Simulation summary

Crystal & Symmetry & Theory & Remark & Formation energy per atom [eV/atom] \\
\hline
HgBeS2 & R3m & PET-OMAD-S (machine-learned potential) & - & -0.52 \\
beryllium copper aluminum telluride Be2CuAlTe4 & I-42m & DFT-LDA & - & -0.32 \\
AuInSb & I4mm & DFT (PBEsol) & - & 0.03 \\
Hg3BeS4 & R3m & DFT-LDA & doubtful: it includes the strain energy of another functional's geometry & -0.36 \\